Calculated properties

tetragonal Al2 Co1 S4 in No. 141 / GAM (remark: not the ground state) / largest atomic spin magnetic moment: 2.342 μB
tetragonal Br1 Eu1 H1 in No. 129, (100) facet, 10.1 Å film / PBEsol / largest atomic spin magnetic moment: 6.739 μB
Sc2VAlO6 in R3 / r2SCAN+D3(BJ)-ATM / largest atomic spin magnetic moment: 1.587 μB
cubic Cs2 Cu1 F6 K1 in No. 225 / r2SCAN+D4 / largest atomic spin magnetic moment: 1.228 μB
K2UF6 in P-62m, (10-10) surface, 11.3 Å film / PBEsol+U / largest atomic spin magnetic moment: 1.664 μB
MgCu2SiS4 in Pmn21, Hf substituting for Cu, 1 in 8 / LDA (remark: doubtful: differences from other cells or methods may come from unequal k-meshes, smearings or other settings) / largest atomic spin magnetic moment: 0.444 μB
tetragonal As2 Mn1 Pd1 Sr1 in No. 119, (100) facet, 6.2 Å film / HSEsol / largest atomic spin magnetic moment: 3.987 μB
trigonal La1 Mn1 O6 Sb1 in No. 149 / TASK / largest atomic spin magnetic moment: 3.071 μB